Calculated properties

At the DFT-PBEsol level, delta-AuSn (space group P63/mmc) shows a mean density of states in a window of roughly ±0.2 eV centred on EF of 0.317 states/eV per atom and a mean carrier speed at the Fermi energy of 11.41 10⁵ m/s.
According to r²SCAN+rVV10, the (001) surface plane of RuRhO4 (ruthenium rhodium oxide) (space group P21/c) (5.1 Å film) has a mean density of states in a window of roughly ±0.2 eV centred on EF of 0.431 states/eV per atom.
At the DFT-PBE level, RuCuAl2 intermetallic (space group Cmme) shows a mean density of states in a window of roughly ±0.2 eV centred on EF of 0.491 states/eV per atom.
At the WC level, the (001) surface plane of alpha-MoSi2 (15.7 Å film) (remark: doubtful) shows a mean density of states in a window of roughly ±0.2 eV centred on EF of 0.277 states/eV per atom.
According to DFT-PBEsol, the (001) surface plane of bct In (14.0 Å film) has a mean density of states in a window of roughly ±0.2 eV centred on EF of 0.497 states/eV per atom.
According to DFT-PBEsol, the (10-10) surface plane of GePd6Si2 (space group P-62m) (17.0 Å film) has a mean density of states in a window of roughly ±0.2 eV centred on EF of 0.229 states/eV per atom.
According to DFT-PBE, the (100) surface of CoPtGeSi (space group P21) (4.8 Å film) has a mean density of states in a window of roughly ±0.2 eV centred on EF of 0.872 states/eV per atom.
According to DFT-r2SCAN, the (0001) surface of α-Zr (space group P63/mmc) (15.5 Å film) has a mean density of states in a window of roughly ±0.2 eV centred on EF of 1.181 states/eV per atom.
According to DFT-PBE, the (100) surface plane of Mo3B2 (molybdenum boride) (space group P4/mbm) (9.0 Å film) has a mean density of states in a window of roughly ±0.2 eV centred on EF of 0.483 states/eV per atom.
According to DFT-PBEsol, the (100) surface of Ti2BC (space group P21/m) (8.7 Å film) has a mean density of states in a window of roughly ±0.2 eV centred on EF of 0.352 states/eV per atom.
According to r²SCAN+rVV10, fluorite-type H2Sc has a mean density of states in a window of roughly ±0.2 eV centred on EF of 0.223 states/eV per atom and a mean carrier speed at the Fermi energy of 5.953 10⁵ m/s.
According to DFT-PBEsol, the (110) surface of B2 NiMn (space group Pm-3m) (10.1 Å film) has a mean density of states in a window of roughly ±0.2 eV centred on EF of 0.674 states/eV per atom, a spin polarization near the Fermi level of -20.62 % and a largest local spin magnetic moment μ_spin of 3.578 Bohr magnetons.
According to DFT-r2SCAN, the (11-20) surface plane of AgCuAl2 intermetallic (space group R3m) (5.8 Å film) has a mean density of states in a window of roughly ±0.2 eV centred on EF of 0.351 states/eV per atom.
At the DFT (LDA) level, the (010) surface plane of TiMo2 intermetallic (space group Fmmm) (9.1 Å film) shows a mean density of states in a window of roughly ±0.2 eV centred on EF of 1.106 states/eV per atom.
According to DFT-PBE, the (010) surface of PtPdSi (space group C2/m) (5.9 Å film) has a mean density of states in a window of roughly ±0.2 eV centred on EF of 0.337 states/eV per atom.
At the DFT-PBE level, AlNb2 intermetallic (space group P63/mmc) shows a mean density of states in a window of roughly ±0.2 eV centred on EF of 0.737 states/eV per atom.
According to optB88-vdW, the (100) surface of C54 TiSi2 (space group Fddd) (4.8 Å film) has a mean density of states in a window of roughly ±0.2 eV centred on EF of 0.643 states/eV per atom.
At the DFT-r2SCAN level, the (001) surface plane of cubic CTi (17.2 Å film) shows a mean density of states in a window of roughly ±0.2 eV centred on EF of 0.125 states/eV per atom.
At the DFT-PBEsol level, the (11-20) surface plane of BrCo2P (space group P-6m2) (8.1 Å film) shows a mean density of states in a window of roughly ±0.2 eV centred on EF of 0.786 states/eV per atom.
At the revPBE level, the (100) surface plane of TaWMo intermetallic (space group Fmm2) (7.9 Å film) shows a mean density of states in a window of roughly ±0.2 eV centred on EF of 0.969 states/eV per atom.
At the DFT-r2SCAN level, CMoN2Nb3 (space group I4mm) shows a mean density of states in a window of roughly ±0.2 eV centred on EF of 0.510 states/eV per atom.
According to DFT-PBE, the (10-10) surface plane of moncheite (PtTe2) (7.0 Å film) has a mean density of states in a window of roughly ±0.2 eV centred on EF of 0.228 states/eV per atom.
At the DFT-PBEsol level, a (111)-oriented slab of PdAu3 intermetallic (about 9 Å thick) (remark: doubtful) shows a mean density of states in a window of roughly ±0.2 eV centred on EF of 0.402 states/eV per atom.
According to DFT-r2SCAN, the (001) surface plane of MnSe2 (manganese selenide) (space group Pa-3) (5.8 Å film) (remark: not the ground state; doubtful) has a mean density of states in a window of roughly ±0.2 eV centred on EF of 0.278 states/eV per atom and a spin polarization near the Fermi level of 28.43 %.
According to optB86b-vdW, a (001)-oriented slab of MoPt intermetallic (about 10 Å thick ({10-10} on the underlying hexagonal axes), with Ir for the outermost Pt) has a mean density of states in a window of roughly ±0.2 eV centred on EF of 0.811 states/eV per atom.
According to PBE+D3(BJ), AuCuIn intermetallic (space group Cmcm) has a mean density of states in a window of roughly ±0.2 eV centred on EF of 0.277 states/eV per atom.
At the rev-vdW-DF2 level, a sheet of TaSnS3Se (space group Pm) (2 layers) shows a mean density of states in a window of roughly ±0.2 eV centred on EF of 0.389 states/eV per atom.
According to DFT-PBEsol, a (100)-oriented slab of TaNb intermetallic (about 10 Å thick ({100} on the underlying cubic axes)) has a mean density of states in a window of roughly ±0.2 eV centred on EF of 0.901 states/eV per atom.
According to DFT (LDA), a free-standing 2D crystal of NbWTe4 (niobium tungsten telluride) (space group Pmn21) (2 layers) has a mean density of states in a window of roughly ±0.2 eV centred on EF of 0.421 states/eV per atom.
According to DFT-PBE, LiAg2Cd intermetallic (space group Fm-3m) has a mean density of states in a window of roughly ±0.2 eV centred on EF of 0.311 states/eV per atom and a mean carrier speed at the Fermi energy of 11.55 10⁵ m/s.
At the DFT-PBEsol level, NbMo intermetallic (space group Cmmm) shows a mean density of states in a window of roughly ±0.2 eV centred on EF of 0.614 states/eV per atom and a mean carrier speed at the Fermi energy of 7.784 10⁵ m/s.
At the DFT-PBEsol level, the (100) surface plane of AgCu2Sn intermetallic (space group Pmmn) (6.6 Å film) (remark: doubtful) shows a mean density of states in a window of roughly ±0.2 eV centred on EF of 0.367 states/eV per atom.